1. C12H12BIN8Pb (P-1): r2SCAN+rVV10 elastic shear modulus 5.3 GPa, Young's modulus (Y) 13.9 GPa, Poisson's ratio ν 0.32, mass per unit volume 2.45 g/cm^3, bulk modulus (K) 11.8 GPa, universal anisotropy factor AU 5.0
2. BaMn4Sb12 (Im-3): r2SCAN+rVV10 elastic shear modulus 31.3 GPa, Young's modulus (Y) 75.6 GPa, Poisson's ratio ν 0.21, mass per unit volume 6.84 g/cm^3, bulk modulus (K) 43.0 GPa, universal anisotropy factor AU 0.18
3. CrMnZn (Imm2): r²SCAN elastic shear modulus 60.9 GPa, Young's modulus (Y) 150 GPa, Poisson's ratio ν 0.23, mass per unit volume 6.70 g/cm^3, bulk modulus (K) 93.1 GPa, universal anisotropy factor AU 3.5
4. ZrAlSi (Cmcm): r²SCAN elastic shear modulus 72.7 GPa, Young's modulus (Y) 184 GPa, Poisson's ratio ν 0.27, mass per unit volume 4.79 g/cm^3, bulk modulus (K) 132 GPa, universal anisotropy factor AU 0.48
5. Ca4Bi2S (I4/mmm): r2SCAN+rVV10 elastic shear modulus 26.4 GPa, Young's modulus (Y) 65.2 GPa, Poisson's ratio ν 0.24, mass per unit volume 4.60 g/cm^3, bulk modulus (K) 41.3 GPa, universal anisotropy factor AU 0.93
6. Sc3MnIr4 (P4/mmm): r²SCAN elastic shear modulus 86.3 GPa, Young's modulus (Y) 224 GPa, Poisson's ratio ν 0.30, mass per unit volume 12.5 g/cm^3, bulk modulus (K) 186 GPa, universal anisotropy factor AU 0.20
7. Ti6AgIn5 (Cmmm): r²SCAN elastic shear modulus 62.3 GPa, Young's modulus (Y) 155 GPa, Poisson's ratio ν 0.24, mass per unit volume 7.07 g/cm^3, bulk modulus (K) 101 GPa, universal anisotropy factor AU 0.53
8. NiIrSe4 (P2/m): r2SCAN+rVV10 elastic shear modulus 31.0 GPa, Young's modulus (Y) 81.0 GPa, Poisson's ratio ν 0.30, mass per unit volume 8.26 g/cm^3, bulk modulus (K) 60.4 GPa, universal anisotropy factor AU 2.4